First-principles data

With PET-OMat-S+D3(BJ) (machine-learned potential), we obtain for Sn2TeS6 (space group P-31m) a min. optical phonon freq. at Γ (imag. as negative) of 57.10 cm⁻¹.

With PET-OMat-S (machine-learned potential), we obtain for Sc4IrCu2In (space group R-3m) a min. optical phonon freq. at Γ (imag. as negative) of 60.72 cm⁻¹.

With DFT-PBEsol, we obtain for Ba2MgAu6Al (space group R-3m) a min. optical phonon freq. at Γ (imag. as negative) of 25.74 cm⁻¹.

Calculations on K2PbSSe (space group P21/m) with DFT-PBEsol yield a min. optical phonon freq. at Γ (imag. as negative) of 38.08 cm⁻¹.

Calculations on Ba4Mg3 (space group I4/mmm) with MACE-MPA-0 (machine-learned potential) yield a min. optical phonon freq. at Γ (imag. as negative) of 30.24 cm⁻¹.

With PET-OMAD-S (machine-learned potential), we obtain for La6Al7 (space group R-3m) a min. optical phonon freq. at Γ (imag. as negative) of 36.51 cm⁻¹.

With PET-OMat-S (machine-learned potential), we obtain for MgScPd4Sn2 (space group R-3m) a min. optical phonon freq. at Γ (imag. as negative) of 47.09 cm⁻¹.

With PET-OMat-S (machine-learned potential), we obtain for KTlCu2Cl4 (space group I222) a min. optical phonon freq. at Γ (imag. as negative) of 27.82 cm⁻¹.